Simulation summary

Q: What does PBE give for CoNiSi4 (space group R-3m, No. 166)?
A: The DOS within ~0.2 eV of EF is 0.179 states/eV per atom.